the reaction AlH2(N(CH3)3)* → AlH2* + N(CH3)3* on Rh(111) by harmonic transition-state theory on optB88-vdW//rev-vdW-DF2 (remark: the same calculation in rev-vdW-DF2 missed its lab check on barriers) → log10 of the forward rate constant in s⁻¹ (200 °C) 2.6, log10 of the forward rate constant in s⁻¹ (300 °C) 4.5, log10 of the forward rate constant in s⁻¹ (400 °C) 5.9
reaction of adsorbed CH$_3$OH with adsorbed F to give adsorbed CH$_3$O and adsorbed HF on Mo(110) pre-covered with 7.1 F atoms per nm², surface cell area 1.12 nm² by harmonic transition-state theory on RPBE//rev-vdW-DF2 (remark: the layer rearranges into a higher form than its reference, and a lower one may exist) → log10 of the forward rate constant in s⁻¹ (200 °C, per site at unit coverages) 11.8, log10 of the forward rate constant in s⁻¹ (300 °C, per site at unit coverages) 12.3, log10 of the forward rate constant in s⁻¹ (400 °C, per site at unit coverages) 12.7